Calculated properties

Crystal; System; Method; Remark; Result
Al(N(CH3)2)2Cl on Al/Co-terminated CoAl(110); -; rev-vdW-DF2; -; "change in zero-point energy upon adsorption 0.05 eV; q_ads (Bader) -0.34 e; adsorption-induced work function change at a coverage of one adsorbate per 0.91 nm² -0.43 eV; highest harmonic vibrational frequency of the adsorbate 3000 cm⁻¹"
H2 adsorbed on Ru(10-11); -; rev-vdW-DF2; some starts fell apart, so it may be short-lived; "change in zero-point energy upon adsorption 0.08 eV; q_ads (Bader) -0.05 e; adsorption-induced work function change at a coverage of one adsorbate per 0.93 nm² -0.18 eV; highest harmonic vibrational frequency of the adsorbate 2456 cm⁻¹"
CH3CCCCH on Mo(110); -; rev-vdW-DF2; -; "change in zero-point energy upon adsorption 0 eV; q_ads (Bader) -1.95 e; adsorption-induced work function change at a coverage of one adsorbate per 1.12 nm² -0.43 eV; highest harmonic vibrational frequency of the adsorbate 2981 cm⁻¹"
CpH adsorbed on Al-terminated RuAl(100); -; rev-vdW-DF2; -; "change in zero-point energy upon adsorption 0 eV; q_ads (Bader) -1.54 e; adsorption-induced work function change at a coverage of one adsorbate per 1.07 nm² 0.09 eV; highest harmonic vibrational frequency of the adsorbate 3091 cm⁻¹"
adsorbed Al(CH3)2F on Al/Ni-terminated NiAl(110); -; rev-vdW-DF2; -; "change in zero-point energy upon adsorption 0.01 eV; q_ads (Bader) -0.22 e; adsorption-induced work function change at a coverage of one adsorbate per 0.94 nm² 0.07 eV; highest harmonic vibrational frequency of the adsorbate 2994 cm⁻¹"
AlH2(iPr-amd) adsorbed on Co(0001); iPr-amd: N,N'-diisopropylacetamidinate; rev-vdW-DF2; -; "change in zero-point energy upon adsorption -0.01 eV; q_ads (Bader) 0.43 e; adsorption-induced work function change at a coverage of one adsorbate per 1.33 nm² -1.45 eV; highest harmonic vibrational frequency of the adsorbate 3149 cm⁻¹"
cyclo[CH(SiI3)CHCHCHCH] adsorbed on Si-terminated CoSi2(111); -; rev-vdW-DF2; -; "change in zero-point energy upon adsorption 0.01 eV; q_ads (Bader) -0.97 e; adsorption-induced work function change at a coverage of one adsorbate per 1.12 nm² -0.28 eV; highest harmonic vibrational frequency of the adsorbate 3108 cm⁻¹"
CO on Ni(111); -; rev-vdW-DF2; -; "change in zero-point energy upon adsorption 0.05 eV; q_ads (Bader) -0.38 e; adsorption-induced work function change at a coverage of one adsorbate per 0.85 nm² 0.36 eV; highest harmonic vibrational frequency of the adsorbate 1764 cm⁻¹"
fluorine adatom on the (211) surface of rhodium; -; rev-vdW-DF2; -; "change in zero-point energy upon adsorption 0.04 eV; q_ads (Bader) -0.60 e; adsorption-induced work function change at a coverage of one adsorbate per 1.07 nm² 0.34 eV; highest harmonic vibrational frequency of the adsorbate 379 cm⁻¹"
SiO adsorbed on Al/Rh-terminated RhAl(110); -; rev-vdW-DF2; -; "change in zero-point energy upon adsorption 0.06 eV; q_ads (Bader) -0.29 e; adsorption-induced work function change at a coverage of one adsorbate per 1.01 nm² 0.10 eV; highest harmonic vibrational frequency of the adsorbate 871 cm⁻¹"
SiH4 adsorbed on Si-terminated IrSi(011) (axes b < a < c); -; rev-vdW-DF2; some starts fell apart, so it may be short-lived; "change in zero-point energy upon adsorption 0.02 eV; q_ads (Bader) 0.00 e; adsorption-induced work function change at a coverage of one adsorbate per 1.57 nm² -0.12 eV; highest harmonic vibrational frequency of the adsorbate 2180 cm⁻¹"
PH3 on Ir(111); -; rev-vdW-DF2; some starts fell apart, so it may be short-lived; "change in zero-point energy upon adsorption 0.11 eV; q_ads (Bader) 0.35 e; adsorption-induced work function change at a coverage of one adsorbate per 1.03 nm² -0.84 eV; highest harmonic vibrational frequency of the adsorbate 2355 cm⁻¹"
C2H6 on δ-Ni2Si(100), Ni-terminated, in the b < a < c axis setting; -; rev-vdW-DF2; -; "change in zero-point energy upon adsorption 0.01 eV; q_ads (Bader) 0.01 e; adsorption-induced work function change at a coverage of one adsorbate per 1.05 nm² -0.44 eV; highest harmonic vibrational frequency of the adsorbate 3016 cm⁻¹"
EtCpH adsorbed on Ni/Si-terminated NiSi(111); EtCpH: 1-ethylcyclopentadiene; rev-vdW-DF2; -; "change in zero-point energy upon adsorption 0.05 eV; q_ads (Bader) -1.20 e; adsorption-induced work function change at a coverage of one adsorbate per 1.16 nm² -0.74 eV; highest harmonic vibrational frequency of the adsorbate 3108 cm⁻¹"
SiF3CH3 on the Si-terminated PtSi(011) surface (axes b < a < c); -; rev-vdW-DF2; -; "change in zero-point energy upon adsorption 0.01 eV; q_ads (Bader) -0.06 e; adsorption-induced work function change at a coverage of one adsorbate per 1.58 nm² 0.05 eV; highest harmonic vibrational frequency of the adsorbate 3035 cm⁻¹"
Al(N(CH3)2)2Br on the Al termination of Al3Ti(110); -; rev-vdW-DF2; -; "change in zero-point energy upon adsorption 0.05 eV; q_ads (Bader) -1.06 e; adsorption-induced work function change at a coverage of one adsorbate per 1.4 nm² -0.32 eV; highest harmonic vibrational frequency of the adsorbate 3013 cm⁻¹"